DFT results

Compound, Space group, Method, Mean longitudinal polar phonon [meV]
ZnIn2O4, Pnma, r²SCAN, 55
monoclinic Sr3Sn2As4, "P21/c, No. 14", r²SCAN+rVV10 and r²SCAN, 22
α-beryllium chloride, -, r²SCAN+rVV10 and r²SCAN, 77
rhombohedral AgBi2SbS6, "R3, No. 146", r²SCAN+rVV10 and r²SCAN, 26
orthorhombic-I zirconia, "Pbca, No. 61", r²SCAN, 84
rhombohedral Mg2TeS, "R3m, No. 160", r²SCAN+rVV10 and r²SCAN, 43
monoclinic TiGeO4, "P21/c, No. 14", r²SCAN, 75
orthorhombic thorium diselenide, "Pnma, No. 62", r²SCAN+rVV10 and r²SCAN, 22